Simulation summary

## gaseous SnCl4(NMe3), name: tetrachloro(trimethylamine)tin
ωB97X-D3(BJ) results
largest Cl-Sn-N angle: 180 degrees

## gaseous SnCl3(NHMe), name: trichloro(methylamido)tin
ωB97X-D3(BJ) results
largest Cl-Sn-N angle: 114 degrees